pseudomorphic Zn/Ir(100), 1 monolayer / r2SCAN+rVV10 / work function: 4.20 eV / shortest distance from the first layer to substrate Ir: 2.62 Å / Bader charge per atom of the first layer: 0.30 e / magnitude of the top layer's Hirshfeld spin moment per atom: 0.00 μB